Calculated properties

At the HSE06 on r²SCAN geometries level, an H atom (of a hydroxyl; nearest O at 0.990 and 1.84 Å; its O has Zn at 2.02 Å (which has 4 O), In at 2.17 Å (5 O), In at 2.32 Å (5 O)) at interstitial H (charge -1; as a hydroxyl; nearest metals In at 2.5 Å, Zn at 2.6 Å, In at 2.6 Å, Ga at 2.8 Å and Zn at 2.8 Å) in non-crystalline InGaZnO4 formed by cooling at 3 kelvin per picosecond (remark: such values missed their lab check, which had only other elements; a learned potential made the glass; it may ionize in a larger cell; metals trap two of the electrons, and in HSE06 such forms are almost never as stable as charge +1) shows a C_Q(²H) of 0.222 MHz and an asymmetry parameter of the nuclear quadrupole interaction of 0.04.
According to optB88-vdW//r²SCAN+rVV10, the reaction O-H* + hexyne → O-(hexyne·H)* (hexyne = 3-hexyne) on methylated amorphous SiO2 (a model of SiOCH), with 2.8 Si-CH3 and 1.4 OH per nm² (1.45 nm² cell) (remark: r2SCAN+rVV10 missed its lab check on barriers; one patch of a glass that a learned potential made; the slab may have a lower form) has a reaction barrier from the adsorbed state of 1.90 eV and an E_TS − E(separated reactants) of 0.96 eV.